{"formula": "AlN", "case": "pair made of zirconium on the aluminum site and carbon on the nitrogen site, charge -1, spin 1/2, about Cs symmetry, nucleus: Al with 4 N at 1.86 to 1.91 Å, 3.01 Å from the atom with the most spin", "xc": "r2SCAN on HSE06 geometries", "remark": "the isotropic part lacks core polarization", "isotropic ²⁷Al hyperfine coupling a [MHz]": 31.5, "axial ²⁷Al hyperfine coupling b (A∥ = a + 2b) [MHz]": -0.47}